K4Ru(NO2)6 (potassium hexanitroruthenate(II)) (R-3, No. 148) was studied in r²SCAN, where its frequency of the highest polar LO mode equals 1389 1/cm.
Within r²SCAN, MgS (magnesium sulfide) (P63mc, No. 186) is found to have a frequency of the highest polar LO mode of 434 1/cm. In experiments on MgS (NaCl type, Fm-3m), the zone-centre LO phonon is 430 cm⁻¹.
Within r2SCAN+U and HSE06, Mn2FeF6 (P42/mnm, No. 136) is found to have a frequency of the highest polar LO mode of 511 1/cm.
ordered Al2CSe0.5S0.5 (I-4, No. 82) was studied in r²SCAN, where its frequency of the highest polar LO mode equals 838 1/cm.
Within r²SCAN, PbTiO3 (lead titanate) (P21/m, No. 11) is found to have a frequency of the highest polar LO mode of 868 1/cm.
T′-lanthanum cuprate was studied in PBEsol+U, where its frequency of the highest polar LO mode equals 538 1/cm.
CoCrO3 (R-3, No. 148) was studied in r2SCAN+U and HSE06, where its frequency of the highest polar LO mode equals 735 1/cm.
Within r²SCAN, CsH2F3 (P212121) is found to have a frequency of the highest polar LO mode of 2725 1/cm.
Within r²SCAN, ordered Hg0.5Zn0.5S (Pmn21, No. 31) is found to have a frequency of the highest polar LO mode of 327 1/cm.
CaRuO4 (P-1, No. 2) was studied in r2SCAN and HSE06, where its frequency of the highest polar LO mode equals 863 1/cm.
CuNbO3F (P-1) was studied in r2SCAN and HSE06, where its frequency of the highest polar LO mode equals 1019 1/cm.
YCuZnP2 (P3m1, No. 156) was studied in r²SCAN, where its frequency of the highest polar LO mode equals 349 1/cm.
ZnBeSi2N4 (I-4) was studied in r²SCAN, where its frequency of the highest polar LO mode equals 1045 1/cm.
Within r²SCAN, Zn3Ta2O8 (C2/c, No. 15) is found to have a frequency of the highest polar LO mode of 816 1/cm.
Co(N2H5)2(SO4)2 (P-1, No. 2) was studied in r2SCAN+U+rVV10 and HSE06, where its frequency of the highest polar LO mode equals 3462 1/cm.
CaMg(TeO3)2 (C2/c, No. 15) was studied in r²SCAN, where its frequency of the highest polar LO mode equals 863 1/cm.
ordered K0.5Na0.5C (Pnma, No. 62) was studied in r²SCAN, where its frequency of the highest polar LO mode equals 1891 1/cm.
HgB4O7 (Pmn21) was studied in r²SCAN, where its frequency of the highest polar LO mode equals 1310 1/cm.
Within r2SCAN and r2SCAN+rVV10, TlI3 (thallium triiodide) (Pnma, No. 62) is found to have a frequency of the highest polar LO mode of 163 1/cm.
Nd2TiO5 (Pnma) was studied in r²SCAN, where its frequency of the highest polar LO mode equals 868 1/cm.
VO2 (vanadium dioxide) (P-1, No. 2) was studied in r2SCAN+U and HSE06, where its frequency of the highest polar LO mode equals 936 1/cm.
Within r2SCAN and r2SCAN+rVV10, B2S3 (boron sulfide) (P21/c, No. 14) is found to have a frequency of the highest polar LO mode of 1045 1/cm.
Within r2SCAN+U and HSE06, La3Mo2O10 (P1) is found to have a frequency of the highest polar LO mode of 856 1/cm.
Within r²SCAN, CsPbPO4 (Pnma, No. 62) is found to have a frequency of the highest polar LO mode of 1087 1/cm.